Calculated properties

With r²SCAN+rVV10, we obtain for AuAsSe4 (P-1) a calculated band gap of 1.01 eV.
With DFT-r2SCAN, we obtain for In3RuY3Si2 (P-62m, No. 189) an interband contribution to ε_2 at 3 eV of 22 and an interband contribution to ε_2 at 5 eV of 8.9.
With DFT-r2SCAN, we obtain for Rh5Th2Ge2 (P4/mmm, No. 123) an interband contribution to ε_2 at 3 eV of 14 and an interband contribution to ε_2 at 5 eV of 10.
Calculations on Zr4Rh3Pt (Pm) with DFT-r2SCAN yield a Drude plasma energy ħΩ_p of 3.10 eV, a root-mean-square Fermi velocity of 2.95 ×10⁵ m/s, a bulk resistivity × electron mean free path of 16.5 ×10⁻¹⁶ Ω m², a plasma frequency along the direction where it is lowest of 2.87 eV, a plasma frequency along the direction where it is highest of 3.30 eV and a ρλ product along the best axis of 15.1 ×10⁻¹⁶ Ω m².
Calculations on Pd5YP (P4/mmm, No. 123) with DFT-r2SCAN yield a N(E_F) of 0.32 per eV per atom.
Calculations on Ba2OSe (I-42d) with r²SCAN+rVV10 yield an average electron effective mass of 0.33 mₑ.
With DFT-r2SCAN, we obtain for Cu12As4S13 (I-43m, No. 217) a spontaneous magnetization of 0.039 T and a spin polarization at E_F of -54 %.
Calculations on Ag5Pd5Ba2 (Pmmm, No. 47) with DFT-r2SCAN yield a partial DOS of Ba 5d states at E_F per eV and Ba atom of 0.15, a partial DOS of Pd 4d states at E_F per eV and Pd atom of 0.15 and a partial DOS of Ag 4d states at E_F per eV and Ag atom of 0.025.